{"compound": "amorphous 2:3:1 indium-gallium-zinc oxide", "system": "O atom (neighbours Ga at 1.95 Å (which has 5 O), Zn at 1.99 Å (4 O), In at 2.13 Å (6 O); 3.48 Å from the defect) at an O vacancy (charge 0; the missing O was bonded to 1 In and 2 Ga; nearest metals In at 1.4 Å, Ga at 2.0 Å, Ga at 2.5 Å, Zn at 3.5 Å and Ga at 3.5 Å)", "method": "r²SCAN with half a core hole", "remark": "such values missed their lab check; a learned potential made the glass", "shift of the onset of the O K-edge absorption (relative to the same atom without the defect) [eV]": -0.31, "shift of the centroid of the O K-edge absorption (relative to the same atom without the defect) [eV]": 0.04}
{"compound": "Cr in fcc Ir at the Σ = 11 symmetric tilt boundary, GB plane (113), rotation axis [1-10]", "system": "solute coverage of one atom per 0.86 nm²", "method": "r2SCAN", "remark": "only its sign was checked against measurements", "Rice-Wang change in the work of separation per solute atom (negative if embrittling) (solute at its most stable site on either fracture surface) [eV]": -0.15, "change in the work of separation per area (solute at its most stable site on either fracture surface) [J/m²]": -0.03}
{"compound": "SiH2Cl2 on Ni/Si-terminated NiSi(111) with 2.6 preadsorbed PF3 per nm²", "system": "slab cell with a surface area of 1.16 nm²", "method": "r²SCAN+rVV10//rev-vdW-DF2", "remark": "the same calculation in rev-vdW-DF2 missed its lab check on clean surfaces", "adsorption energy (negative if bound) [eV]": -0.43, "change in adsorption energy from the clean surface (positive if weaker) [eV]": -0.01}
{"compound": "periclase (magnesium monoxide)", "system": "titanium replacing magnesium next to a vacancy on the oxygen sublattice, charge -1, spin 3/2, about C4v symmetry, nucleus: Ti with 5 O at 2.23 to 2.36 Å, part of the defect and with the most spin", "method": "r²SCAN on HSE06 geometries", "net spin on the atom (in its Voronoi cell) [electrons]": 2.168}
{"compound": "Cl diffusion toward the bulk at the Rh(110) surface", "system": "1.6 Cl atoms/nm², from the most stable surface site to the most stable site 2.15–4.3 Å below the surface", "method": "r²SCAN+rVV10 on rescaled rev-vdW-DF2 geometries", "remark": "not checked against measurements; a lower route may have been missed", "overall barrier (without zero-point energy) [eV]": 8.11}
{"compound": "rhombohedral lanthanum aluminum oxide", "system": "gallium replacing aluminum, dopant-favourable growth limit, (Δμ_Ga, Δμ_Al) = (0, -3.25) eV with respect to the elements", "method": "r²SCAN with HSE06 band edges", "remark": "not checked against measurements", "formation energy with Fermi level at valence band top (charge 0) [eV]": 0.12, "formation energy with Fermi level in mid gap [eV]": 0.12}
{"compound": "boron-doped amorphous silica (4 B per 15 Si, Si30B8O72 supercell)", "system": "reaction B-O + HCl → B-Cl + H-O of one molecule with one B-O bond, at one 1.37 Å bond between the attacked B (bonded to 3 O) and the leaving O (bonded to 1 B and 1 Si, bond angle 130°), selected for its low transition state", "method": "rev-vdW-DF2 on r²SCAN+rVV10 geometries", "remark": "the same calculation in r2SCAN+rVV10 missed its lab check on reaction energies; the glass is a bond-switching model; the attacked bond doesn't fully break", "reaction energy (from the free gas and the empty glass, negative if favourable) [eV]": 0.17}
{"compound": "gas-phase protolysis Ti(CH3)2Cp2 + N2H4 → Ti(NH2NH)(CH3)Cp2 + CH4", "method": "ωB97X-D3(BJ)", "Ti-C distance (reacting bond in the first reactant) [Å]": 2.14, "Ti-C Mayer bond order (reacting bond in the first reactant)": 1.11, "Hirshfeld charge on the Ti in the first reactant [e]": 0.34, "H-N distance (reacting bond in the second reactant) [Å]": 1.02, "H-N Mayer bond order (reacting bond in the second reactant)": 0.99}
{"compound": "hexagonal gallium mononitride", "space_group": "P63mc, hexagonal", "system": "Li interstitial at the perfect 1/3⟨11-20⟩(0001) screw dislocation, Burgers vector 1/3⟨11-20⟩, line along ⟨11-20⟩, core structure: shuffle set, in the middle of a six-membered ring, one defect per 12.7 Å of line", "method": "r2SCAN", "remark": "this method missed its lab check in Si", "binding energy to the dislocation (positive if they attract, charge +1) [eV]": 0.19}
{"compound": "hafnium zirconate", "space_group": "Pc, monoclinic", "system": "carbon replacing oxygen next to magnesium replacing hafnium, polar orthorhombic phase, Hf and Zr in alternate (001) planes, charge +1, spin 1/2, on the O site with 2 Hf and 1 Zr at a mean 2.11 Å, about C1 symmetry, nucleus: O with 1 C at 1.38 Å, 1 Mg at 2.12 Å, 1 Zr at 2.31 Å and 1 Hf at 2.67 Å, 1.38 Å from the atom with the most spin", "method": "PBEsol on HSE06 geometries", "remark": "this charge is never the stable one", "isotropic ¹⁷O hyperfine coupling a [MHz]": -8.35, "axial ¹⁷O hyperfine coupling b (A∥ = a + 2b) [MHz]": -18.3, "quadrupole coupling eQVzz/h of ¹⁷O [MHz]": -6.83, "net spin on the atom (in its Voronoi cell) [electrons]": 0.110}
{"compound": "monoclinic HfO2", "space_group": "P21/c", "system": "Mg on Hf's site next to interstitial H, net spin 0 μB at charge +1 and 1 μB at charge 0", "method": "DD-r²SCAN", "remark": "one charge is never the lowest (negative U); one vibration describes it poorly; such values missed their lab check", "effective phonon energy (charge +1, along the +1/0 configuration coordinate) [meV]": 76, "effective phonon energy (charge 0, along the +1/0 configuration coordinate) [meV]": 28}
{"compound": "a-Zr2Al2O7", "system": "reaction Al-O + HCl → Al-Cl + H-O of one molecule with one Al-O bond, for one 1.78 Å Al–O bond chosen for a low-energy transition state, attacked Al bonded to 4 O, leaving O bonded to 1 Al and 2 Zr at 93° and 104° to that bond", "method": "PBE0-D3(BJ) on r²SCAN+rVV10 geometries", "remark": "a learned potential made the glass", "theoretical gap of the cell at Γ (before the molecule comes) [eV]": 5.81}